Compound & Space group & Method & max. phonon frequency [1/cm] & Highest LO phonon frequency at Γ [1/cm] & Mean phonon frequency [1/cm] & Debye temperature from the mean phonon frequency [K] & Largest phonon band gap [1/cm] & Zero-point energy (ZPE) [meV per atom] \\
\hline
BiF$_{4}$Li & #88 & r2SCAN meta-GGA & 551 & 551 & 245 & 470 & 0 & 45.5 \\
BaBi$_{2}$Ga$_{2}$O$_{7}$ & #5 & r2SCAN meta-GGA & 774 & 774 & 306 & 586 & 62 & 56.8 \\